Simulation summary

[HSE03] TaMoS2Te2 (space group Pm): electronic DOS in a window of about ±0.4 eV centered on the Fermi energy = 0.461 states/eV per atom
[DFT-LDA] TaRu3Al2 (space group No. 123), (110) facet, 8.7 Å thick layer: calculated electronic band gap = 0.0 eV
[DFT-LDA] ScMo2Al2In2 (space group No. 44): volume = 18 Å³/atom
[HSE06 hybrid DFT] LiTlSSe (space group No. 24): calculated widest DOS gap near the Fermi level E_F = 1.926 eV, calculated HOMO-LUMO gap = 1.926 eV
[HSE06 hybrid DFT] Ca3STe2 (space group P-3m1), neutral Li interstitial, 24-atom cell (remark: doubtful): net spin magnetic moment per cell = 0.000 μ_B, largest atomic spin magnetic moment = 0.000 μ_B
[r2SCAN-L] W3Mo5N4 (space group Pmm2): electronic DOS in a window of about ±0.4 eV centered on the Fermi energy = 0.647 states/eV per atom
[HSE06 hybrid DFT] CaInGe (space group P63/mmc), neutral Ca-on-In antisite, 36-atom cell: electronic DOS in a window of about ±0.4 eV centered on the Fermi energy = 0.117 states/eV per atom
[r2SCAN meta-GGA] Pd2NiSn4 (space group No. 166), (10-11) facet, 3.6 Å thick layer: workfunction = 4.4 eV
[DFT (PBEsol)] Hf4Ni4Si5Ge3 (space group No. 8): volume = 15 Å³/atom
[r2SCAN meta-GGA] BaHfP2 (space group No. 166), (11-20) facet, 7.8 Å thick layer: nearest-neighbor distance averaged over all atoms = 2.685 angstrom, film thickness t from the outermost nuclear positions = 6.561 angstrom, shortest interatomic distance = 2.474 angstrom
[HSE06 hybrid DFT] Li2RaSiS4 (space group No. 121), (100) facet, 16.5 Å thick layer: EA = 2.8 eV
[mTASK] Hf2PtSe4Te2, two-dimensional (2D) nanosheet (remark: doubtful): VBM depth below vacuum = 4.9 eV
[HSE06 hybrid DFT] Pd2TeSe6 (space group P-31m), (0001) surface, 9.7 Å film: calculated electronic band gap = 0.0 eV
[WC] K2NiF4-type barium orthostannate, substitutional carbon on the oxygen site (next to 1 Sn), C doping level: 25%: net spin magnetic moment per cell = 2 μ_B, largest atomic spin magnetic moment = 1.741 μ_B
[HSE06 hybrid DFT] Ag2GaAlTe4 (space group Fmm2): length of lattice vector a = 8.645 angstrom, b = 8.647 angstrom, c-axis lattice parameter = 13.19 angstrom, calculated density = 5.543 g cm⁻³, nearest-neighbor distance averaged over all atoms = 2.685 angstrom, average distance between Ag and its 4 nearest neighbours = 2.783 angstrom
[r2SCAN-L] TiCu3Ag5 (space group No. 44): net magnetic moment μ = 0.2 μB/atom
[DFT (PBEsol)] Sc4CuAu3Ga4 (space group No. 6): electronic DOS in a window of about ±0.4 eV centered on the Fermi energy = 0.559 states/eV per atom, enthalpy of mixing ΔH_mix from the Pnma end members ScCuGa and ScAuGa = 4.412 meV atom⁻¹
[optB86b-vdW] Tl2ZrBr6 (space group No. 148), substitutional cadmium on the thallium site, site fraction 1/8: net spin magnetic moment per cell = 0.997 μ_B, largest atomic spin magnetic moment = 0.264 μ_B
[DD-RSH-CAM] Sc3InAl2N6 (space group No. 12), neutral scandium vacancy defect (site 2 of 2), calculated in a cell of 36 atoms: calculated widest DOS gap near the Fermi level E_F = 1.413 eV, calculated HOMO-LUMO gap = 0.000 eV, net spin magnetic moment per cell = 3 μ_B, largest atomic spin magnetic moment = 0.593 μ_B
[PET-OMat-S (machine-learned potential)] MgHgZn2Te4 (space group No. 160), substitutional indium on the zinc site (site 2 of 2), site fraction 1/8: substitutional energy = 0.5 eV
[HSE06 hybrid DFT] CoNi7Si2Ge2 (space group No. 6), substitutional iron on the nickel site (next to 1 Co, 1 Ge, 7 Ni and 4 Si), site fraction 1/14: electronic DOS in a window of about ±0.4 eV centered on the Fermi energy = 0.304 states/eV per atom
[DFT (PBEsol)] Mo3InS3 (space group No. 176), (0001) facet, 8.8 Å thick layer: specific surface energy = 1.0 J/m2
[HSE06 hybrid DFT] KHgC2N2I (space group No. 63), substitutional barium on the potassium site, site fraction 1/6 (remark: doubtful): substitutional energy = -0.4 eV
[DFT (PBEsol)] Sc4PtZn2Ga (space group No. 166): electronic DOS in a window of about ±0.4 eV centered on the Fermi energy = 0.597 states/eV per atom